DFT results

Crystal, System, Method, Remark, Result
gaseous RuH(CO)4, name: tetracarbonylhydridoruthenium, B2GP-PLYP-D3(BJ)//ωB97X-D3(BJ), not checked against measurements, vertical ionization energy 7.90 eV; adiabatic ionization energy 7.02 eV; vertical electron affinity 2.23 eV; adiabatic electron affinity 2.86 eV; anion vertical detachment energy 3.73 eV
defect-free O site near the all-amorphous interface of HfO2 on InGaZn4O7, "2.0 Å into the amorphous InGaZn4O7 from interface 2, total charge +1, reaction: O-H → H on another O, sought towards the channel's middle", r2SCAN + transition-state theory with a kT/h prefactor, one path at one site in one model; the reactants have a lower arrangement; not checked against measurements, log10 of the zero-point-corrected forward rate per second (at 125 °C) 2.5; log10 of the zero-point-corrected forward rate per second (at 400 °C) 7.0